First-principles data

## Y5Rh2Pt (space group Fmmm), neutral Pt vacancy, 32-atom cell
rev-vdW-DF2 results
N(E) within ~0.4 eV of E_F: 0.918 states/eV per atom

## Zr3W3Al2C4 (space group P-3m1), neutral C-on-Al antisite, 48-atom cell
r²SCAN+rVV10 results
N(E) within ~0.4 eV of E_F: 0.372 states/eV per atom

## Ni2RuW(100) surface (space group I-4m2), film thickness 3.7 Å
r²SCAN results
specific surface energy: 3.0 J m-2

## Zn2NbTi (space group P4/mmm)
DFT-LDA results
N(E) within ~0.4 eV of E_F: 0.748 states/eV per atom